DFT results

Within LAK on r²SCAN geometries, an O atom (bonded to 4 In; 3.60 Å from the defect) at interstitial H (charge +1; as a hydroxyl; nearest metals In at 2.5 Å, In at 2.5 Å, In at 2.7 Å, In at 2.8 Å and In at 2.9 Å) in non-crystalline In2O3 (remark: such values missed their lab check; a learned potential made the glass) is found to have a ¹⁷O quadrupole coupling C_Q (eQV_zz/h) of 1.81 MHz.
Within ωB97M-V/SMD//B3LYP-D4, the aqueous cleavage of the Si-O bond of SiF-O at a corner of the cube Si8O12, whose other corners bear H (a cluster model of SiO2) by H3PO4 (3 additional explicit water molecules, 1 M etchant, associative mechanism) (remark: this method missed its lab check) is found to have an activation free energy at 25 °C (largest rise from the reactants or any earlier minimum) of 77.7 kJ/mol, a log₁₀(k_TST/s⁻¹) per bond (25 °C, [etchant] = 1 M) of -0.8 and a log10 k_Eyring (second order, per bond, k in L mol⁻¹ s⁻¹, dilute limit, 25 °C) of -0.8.
Within PBEsol ΔSCF on r²SCAN+rVV10 geometries, a surface Ir atom (bonded to H and 9 Ir; level with the adsorbate-free surface's top heavy atom; one of 4 alike) beside reacted H2S (split into S (on Ir) and 2 × H (on Ir)) on clean Ir(111) surface (surface concentration Γ = 0.98 nm⁻²) (remark: other products may be lower) is found to have a binding energy of the Ir 4f7/2 photoemission line (zero at the Fermi level, calibrated using one measured line) of 60.36 eV and a binding energy offset of the iridium 4f7/2 photoemission peak from the substrate's own peak of -0.44 eV.
Within ωB97M-V//ωB97X-D3(BJ), the process e⁻ + RuF3(OH) → RuF3⁻ + OH (DEA, gas phase) (remark: not checked against measurements; a ground state's spin is unsure) is found to have a thermochemical threshold at 0 K of -0.47 eV.
Within ωB97M-V//ωB97X-D3(BJ), the gas-phase dissociative ionization e⁻ + SH(OEt) → SH + OEt⁺ (rearranged) + 2 e⁻ (remark: not checked against measurements) is found to have a thermochemical threshold at 0 K of 8.81 eV.
Within r²SCAN molecular dynamics, a knocked-on aluminum atom in AlN (P63mc, #186) (WZ, PKA coordinated by 4 N, 192 atoms, 0 K, recoil ≈3° off a bond axis and toward that neighbor, 3° to a PKA→bonded neighbor vector, 108° to c, impact parameter b = 0.1 Å for N 1.9 Å downrange, single run, E_PKA = 20.6 eV) is found to have an instantaneous KE of the primary recoil (t = 35.88 fs) of 1.92 eV, an instantaneous KE of the primary recoil (t = 54.55 fs) of 0.96 eV, an instantaneous KE of the primary recoil (t = 82.61 fs) of 0.02 eV, an instantaneous KE of the primary recoil (t = 122.49 fs) of 0.25 eV and an instantaneous KE of the primary recoil (t = 182.14 fs) of 0.08 eV.
Within r²SCAN, CsCl-type IrAl (structure optimized with r2SCAN) is found to have a product of bulk resistivity and electron mean free path, ρ₀λ, for constant mean free path of 24.0 ×10⁻¹⁶ Ω m².
TiN(100), starting from the clean surface, with 2.8 N per nm² each exchanged for 3 F (0.71 nm² surface cell) was studied in r²SCAN+rVV10 (remark: a rebuilt layer, which a real surface needn't reach), where its Q_Bader (mean) of added F bound to 2 Ti equals -0.75 e and its average F–Ti bond length of added F bonded to 2 Ti equals 2.014 Å.
Within HSE06-D3(BJ)//r²SCAN+rVV10, the reaction RuO3(OH)* + H2 → RuHO2(OH)2* on amorphous HfO2 with 6.7 OH per nm², carrying the product of O-H* + RuO4 → O-RuO3(OH)* (1.19 nm² cell) (remark: not checked against measurements; its electronic state is in doubt; one patch of a glass that a learned potential made; other bonds change too) is found to have a barrier height measured from the adsorbed state of 1.58 eV, a ΔE‡ relative to the separated reactants of 1.42 eV and a reaction energy before product desorption, relative to the separated reactants of -0.78 eV.
the zinc-blende phase of Al0.75Sc0.25N in which magnesium substitution for 6.25% of the cations is compensated by vacancies on 2.08% of the nitrogen sublattice (0 GPa, Al33Sc12Mg3N47 quasirandom supercell, single configuration) was studied in HSE06 on r²SCAN+rVV10 geometries (remark: not checked against measurements), where its valence band offset relative to the wurtzite phase (anion-aligned) equals -0.15 eV and its conduction band minimum relative to that of the wurtzite phase, anion-aligned equals -1.09 eV.
Within r²SCAN+rVV10, a C atom (in C9H24NO3Si, which has no bond to the surface; bonded to 2 H, O and C; 4.1 Å above the adsorbate-free surface's top heavy atom; one of 2 alike) of reacted (3-aminopropyl)triethoxysilane (turned into C9H24NO3Si (with H from the slab, with no bond to the surface)) on Ru(0001) fully covered with fcc-site H (surface concentration Γ = 0.63 nm⁻²) (remark: other products may be lower) is found to have a shortest C–H bond length of 1.09 Å, a longest C–H bond length of 1.10 Å, a length of the C–O bond of 1.44 Å and a C–C bond length of 1.51 Å.
An In atom (neighbours O at 2.04, 2.11, 2.18, 2.28 and 2.39 Å; H at 1.95 Å; nearest metal Ga at 2.95 Å; 1.95 Å from the defect) at interstitial H (charge 0; as H on metal; nearest metals In at 1.9 Å, Ga at 2.3 Å, In at 2.5 Å, Ga at 2.9 Å and In at 3.1 Å) in a-InGaO (In:Ga = 1:1) was studied in LAK on r²SCAN geometries (remark: a learned potential made the glass; the structure isn't a minimum in HSE06; the isotropic part lacks core polarization; this form is never the stable one in HSE06), where its a_iso(¹¹⁵In) equals -354 MHz, its A_min(¹¹⁵In) (hyperfine principal value of smallest magnitude) equals -285 MHz, its intermediate-magnitude principal value of the ¹¹⁵In hyperfine tensor equals -386 MHz and its principal hyperfine parameter Aii of ¹¹⁵In (largest in magnitude) equals -393 MHz.
polar o-Hf0.5Zr0.5O2 with 6.25% of the cations replaced by Ga and 1.56% of the O sites left vacant as compensation ((111) film, 0% biaxial strain, one Hf15Zr15Ga2O63 SQS) was studied in DFT-LDA (remark: not checked against measurements), where its lattice parameter a equals 5.185 Å, its cell length b equals 4.987 Å and its lattice constant c equals 5.006 Å.
the metathesis reaction SiHCl3 + SiH(CH3)3 → SiH2Cl2 + SiCl(CH3)3 in the gas phase was studied in transition-state theory with Eckart tunneling on ωB97M-V//ωB97X-D3(BJ) (remark: not checked against measurements), where its log10 of the per-collision reaction probability at 100 °C in the high-pressure limit equals -27.1, its log10 of the per-collision reaction probability at 200 °C in the high-pressure limit equals -22.5, its log10 of the per-collision reaction probability at 300 °C in the high-pressure limit equals -19.5 and its log10 of the per-collision reaction probability at 400 °C in the high-pressure limit equals -17.4.
Within HSE, W_{i} in hexagonal GaN (charge +3, spin 1/2, about Cs symmetry, nucleus: Ga with 4 N at 1.86 to 2.12 Å and 1 Ga at 2.48 Å, 3.29 Å from the atom with the most spin, mean of 2 alike) is found to have a ⁶⁹Ga quadrupole coupling constant of -40.7 MHz, a η_EFG of 0.87, a N↑ − N↓ in the atom's Voronoi cell of 0.007 electrons, a site-projected net spin of s character (PAW sphere) of 0.004 electrons, a spin-up minus spin-down p occupation in the atom's PAW sphere of 0.005 electrons and a d-orbital spin population in the atom's PAW sphere of -0.001 electrons.
Within PBE0-D3(BJ), the gas-phase reaction ZnI2 + H2S → ZnI(SH) + HI (remark: not checked against measurements) is found to have a ΔH(298 K) of reaction of 55.6 kJ/mol and a ΔS_rxn at 298 K and 1 bar of 13 J/(mol K).